First-principles data

Calculations on Hf on Al's site next to Mg on Al's site in α-Al2O3 (space group R-3c) (charge -1, spin 1/2, about C3 symmetry, nucleus: Al with 6 O at 1.82 to 2.00 Å, 2.9 Å from the atom with the most spin, mean of 3 alike) with DD-PBE0 on HSE06 geometries yield a quadrupole coupling constant C$_Q$(²⁷Al) of 4.12 MHz and a site spin magnetisation (Voronoi-cell integration) of 0.003 electrons.
Calculations on Ga on Al's site next to Ge on Al's site in wurtzite AlN (space group P63mc) (charge 0, spin 1/2, about Cs symmetry, nucleus: Al with 4 N at 1.86 to 1.90 Å, 3.16 Å from the atom with the most spin, mean of 2 alike) with PBEsol on HSE06 geometries (remark: this charge is never the stable one) yield a quadrupole coupling constant C$_Q$(²⁷Al) of 1.94 MHz and a site spin magnetisation (Voronoi-cell integration) of 0.010 electrons.